compound	case	method	remark	result
hydroxylated (001) surface of anatase TiO2 with 4.7 terminal OH groups per nm²	surface Ti atom (bonded to 5 O, and to O of the adsorbate; 1.6 Å below the adsorbate-free surface's top heavy atom) beside the adsorbed product of the step O-Ti(NMe2)3* + O3 → O-Ti(NMe2)2(NMeCH2-OOOH)* (earlier: Ti(NMe2)4 binds at O-H and loses NMe2 as HNMe2), coverage = 0.78/nm2	r2SCAN ΔSCF on r2SCAN+rVV10 geometries	its lab check passed, but had no case like this; the real surface's full reconstruction is left out; the product may have lower forms; less sure, as electrons probably drifted into a level that the hole pulls down; less sure for a transition metal in a compound	ΔBE(Ti 2p3/2) vs. the substrate peak -0.15 eV; final-state component of the Ti 2p3/2 CLS (referenced to the substrate line) 0.00 eV
clean (100)-oriented TiN surface	surface Ti atom (bonded to 5 N, and to F of the adsorbate; 0.1 Å below the adsorbate-free surface's top heavy atom; one of 2 alike) beside intact adsorbed SiF2, coverage = 0.86/nm2	RPBE ΔSCF on r2SCAN+rVV10 geometries	its lab check passed, but had no case like this	ΔBE(Ti 2p3/2) vs. the substrate peak 0.12 eV
clean C54-TiSi2(001)	Ti atom (in C6H18N3Ti; bonded to 3 N and H, and to 2 Si of the surface) of reacted TiCp(NMe2)3 (split into C6H18N3Ti (on Si and Ti) and C5H5 (on Ti)), coverage = 0.64/nm2	PBEsol ΔSCF on r2SCAN+rVV10 geometries	not checked against measurements; the thin slab distorts; the surface is metastable, as it has a lower form; other products may be lower; less sure for a transition metal in a compound	core-level Ti 2p3/2 binding-energy shift (relative to Ti bonded to 3 N and 5 C in gaseous TiCp(NMe2)3, after adding the adsorbate-free surface's work function) -2.22 eV